[r²SCAN+rVV10//rev-vdW-DF2] surface reaction AlI3(ads) + CuI(ads) → AlI4(ads) + Cu(ads) on Al-terminated θ-CuAl2(001) (remark: this method puts whole depositions too far uphill; an adsorbate has partly split; the surface itself rearranges): reaction energy (each species adsorbed separately) = 0.33 eV
[ωB97M-V/C-PCM//B3LYP-D4] aqueous cleavage of the Si-O bond of Si(CH3)3-OSi(OH)3 (a cluster model of a silylated oxide or low-k film) by F⁻, associative attack at 1 molar etchant, with 3 more water molecules included explicitly (remark: this method missed its lab check; the change with temperature is unreliable): log10 of the Eyring rate per bond in s⁻¹ (80 °C, 1 mol/L of etchant) = -1.9
[HSE06] Li and Nb co-doped wurtzite GaN (4.17% and 4.17% of cation sites, respectively), cell and ions relaxed to zero stress, single Ga44Li2Nb2N48 SQS cell (remark: the same calculation in r2SCAN+rVV10 missed its lab check): optical permittivity perpendicular to c = 5.23, optical permittivity along c = 5.40
[HSE06 on r²SCAN+rVV10 geometries] 5-layer MoSe2 slab with the stacking sequence AbA-CaC-AbA-CaC-AbA, stacking listed bottom to top, anions in uppercase (remark: not checked against measurements): conduction band minimum relative to the vacuum above (at 0.56 of the way from Γ to K) = -3.935 eV, share of the conduction band minimum on layer 1 from the bottom = 8 %, share of the conduction band minimum on layer 2 from the bottom = 27 %, share of the conduction band minimum on layer 3 from the bottom = 29 %, share of the conduction band minimum on layer 4 from the bottom = 27 %, share of the conduction band minimum on layer 5 from the bottom = 8 %
[BEEF-vdW on rev-vdW-DF2 geometries] clean AlN(10-10) surface, ordered monolayer of the thiol C18H38S (R-SH → RS* + H*, R = octadecyl, H* on a surface anion), 2.59 molecules/nm², 2 per cell (remark: not checked against measurements): reaction energy per molecule (from the uncoated surface and the gas, negative if favourable) = -3.99 eV
[binary-encounter-Bethe (BEB) theory on Hartree-Fock orbitals with an ωB97M-V threshold] gaseous AlH2(NEt2), name: (diethylamido)dihydridoaluminium (remark: not checked against measurements): peak total electron-impact ionization cross section = 16.6 Å², electron energy at the peak of the ionization cross section = 72 eV
[HSE06 on r²SCAN geometries] La_i in a-SiOCN:H (11% H), EF at midgap (remark: not checked against measurements; the glass is a bond-switching model): most stable charge state = 1 e
[LDA on r²SCAN+rVV10 geometries] Si in place of Hf at the 180° domain wall on (010) in polar orthorhombic (Pca21) HfO2, with the tetragonal pattern reversed and the polar layers in register, which is locally Pbca, charge 0, defect at (0, 0, 0) of the non-polar parent's cell, one defect per 53 Å² of wall, wall moving with oxygen crossing the cation plane (remark: not checked against measurements): barrier for the wall to step through the defect (easier direction) = 0.428 eV, barrier for the wall to step through the defect (harder direction) = 0.789 eV, highest overall climb for the wall to pass the defect (easier direction) = 1.164 eV, highest overall climb for the wall to pass the defect (harder direction) = 1.175 eV, barrier for the same area of wall without the defect = 0.840 eV
[r²SCAN] non-crystalline In–Ga–Zn oxide with [In]:[Ga]:[Zn] = 10:1:1, H atom (neighbours In at 1.84 Å (which has 4 O), In at 2.05 Å (6 O); nearest O at 2.36 and 2.69 Å) at an O vacancy holding one H (charge +1; as H on metal; the missing O was bonded to 4 In; nearest metals In at 2.1 Å, In at 2.2 Å, In at 2.3 Å, In at 2.6 Å and In at 3.5 Å) (remark: such values missed their lab check, which had only other elements; a learned potential made the glass): quadrupole coupling C_Q of ²H = 0.059 MHz, field-gradient asymmetry η = 0.16
[r²SCAN+rVV10] (0001)-oriented wurtzite AlN between short-circuited (110)-oriented TiN electrodes, thickness: 8 cation planes, electrodes: TiN (B1) strained to the film, model: abrupt single-domain, plane numbering: along P (remark: not checked against measurements; the electrode is strained by up to 6.0%): out-of-plane polar cation-anion offset in cation plane 7 = 0.56 Å, out-of-plane polar cation-anion offset in cation plane 8 = 0.58 Å
[HSE06 on r²SCAN geometries] amorphous In-Ga-Zn oxide (In:Ga:Zn = 4:2:3), Zn atom (bonded to 4 O; 3.29 Å from the defect) at an O vacancy holding one H (charge -1; as H on metal; the missing O was bonded to 1 In, 1 Ga and 1 Zn; nearest metals Ga at 1.4 Å, In at 1.8 Å, Zn at 2.2 Å, In at 3.2 Å and Zn at 3.3 Å) (remark: such values missed their lab check; a learned potential made the glass; it may ionize in a larger cell; metals trap two of the electrons, and in HSE06 such forms are almost never as stable as charge +1): quadrupole coupling C_Q of ⁶⁷Zn = -22.8 MHz
[HSE06] alpha-quartz SiO2 in P3221, P on O's site, charge 0, spin 1/2, about C1 symmetry, nucleus: O with 2 Si at 1.61 Å, 2.97 Å from the atom with the most spin: net p spin on the atom (in its PAW sphere) = 0.009 electrons
[scalar-relativistic r²SCAN] free pair of neutral silicon and platinum atoms, lowest electronic state found, positive when Pt carries the partial positive charge: dipole moment (0.25 Å apart) = -3.29 D, dipole moment (0.3 Å apart) = -4.60 D, dipole moment (0.35 Å apart) = -3.30 D, dipole moment (0.4 Å apart) = -2.41 D, dipole moment (0.45 Å apart) = -1.63 D, dipole moment (0.5 Å apart) = -1.00 D
[binary-encounter-Bethe (BEB) theory on Hartree-Fock orbitals with an ωB97M-V threshold] gaseous BH(OMe), name: hydrido(methoxo)boron (remark: not checked against measurements): total electron-impact ionization cross section at 8 eV = 0.0193 Å², total electron-impact ionization cross section at 10 eV = 0.282 Å², total electron-impact ionization cross section at 12 eV = 0.521 Å², total electron-impact ionization cross section at 15 eV = 0.939 Å², total electron-impact ionization cross section at 20 eV = 2.12 Å², total electron-impact ionization cross section at 30 eV = 4.19 Å²
[DD-PBE0] H at an interstitial site in amorphous In-Ga-Zn oxide (In:Ga:Zn = 4:1:1 at. ratio), mean over sites, Fermi level at the conduction band minimum, against ½H2 (remark: a learned potential made the glass; not checked against measurements; some of its traps are shallow in r2SCAN, and may ionise in a larger cell): formation energy (charge -1) = 0.49 eV
[r²SCAN+rVV10] initially bare Mo(100), after adsorbing 1.3 F per nm², reaction HF(g) → F(surface) + 1/2 H2(g), 0.79 nm² cell (remark: this method missed its lab check; a rebuilt layer, which a real surface needn't reach; r2SCAN+rVV10's magnetism here may be an artefact): mean reaction energy (from zero up to this coverage) = -1.80 eV
[HSE06] rutile (titanium(IV) oxide), substitutional Mg on the Ti site (Mg_Ti), charge -1, spin 1/2, about Cs symmetry, nucleus: O with 3 Ti at 1.93 to 2.01 Å, 2.76 Å from the atom with the most spin, mean of 2 alike (remark: this charge is never the stable one): net p spin on the atom (in its PAW sphere) = 0.016 electrons
[LDA] polar orthorhombic ZrO2 (space group Pca2_1) with 12.5% of the cations replaced by In and 12.5% by Ta, zero stress, one Zr24In4Ta4O64 SQS supercell, coherent switching, oxygen moving across the cation planes, Pbcm pathway (remark: the same calculation in r2SCAN+rVV10 missed its lab check; real films switch at far lower fields): intrinsic coercive field from the path's steepest slope (forward) = 16.2 MV/cm, intrinsic coercive field from the path's steepest slope (backward) = 14.3 MV/cm
[B3LYP-D4/C-PCM] the aqueous cleavage of the Si-Si bond of Si(SiH3)(OH)F-SiH3 (a cluster model of silicon) by HF, 3 further explicit waters, etchant at 1 mol/L, associative path (remark: this method missed its lab check): Gibbs energy rise at 25 °C (between the two points that set ωB97M-V's barrier) = 95.9 kJ/mol
[rev-vdW-DF2] Ti(N(CH3)2)(NH2) adsorbed on a (100)-oriented TiN substrate with a mixed N/Ti terminating layer: net Bader charge on the adsorbate = -0.05 e, work function change on adsorption (one adsorbate per 1.07 nm²) = -0.23 eV, highest harmonic wavenumber of the adsorbate = 3430 cm-1
[a collision-limit estimate on PBE0-D3(BJ)] gas-phase reaction WCl6 → WCl5 + Cl (remark: not checked against measurements; spin-orbit coupling is treated only roughly): log10 of an upper bound on the high-pressure rate constant in s⁻¹ (200 °C) = -5.5, log10 of an upper bound on the high-pressure rate constant in s⁻¹ (300 °C) = -1.5, log10 of an upper bound on the high-pressure rate constant in s⁻¹ (400 °C) = 1.4
[RPBE ΔSCF on r²SCAN+rVV10 geometries] pristine iridium (111) substrate, O atom (in ClMoO2; bonded to Mo, and to Ir of the surface; one of 2 alike) of the adsorbed product of the step MoO2Cl2 → MoO2Cl* + Cl*, adsorption density 0.98 nm⁻² (remark: its lab check passed, but had no case like this; the product may have lower forms): core-level O 1s binding energy (from the Fermi level, calibrated to one measured line) = 530.12 eV
[ωB97M-V//PBE0-D3(BJ)] gaseous CoCl2(NH2Me): ground-state spin multiplicity = 4
[LDA] scandium-doped Hf0.5Zr0.5O2 in the polar Pca2_1 phase, Sc on 6.25% of cation sites with compensating V_O on 1.56% of O sites, (001) thin film under -2% biaxial strain, one quasirandom Hf15Zr15Sc2O63 supercell (remark: not checked against measurements): lattice constant a = 5.083 Å, lattice constant b = 4.896 Å, lattice constant c = 5.097 Å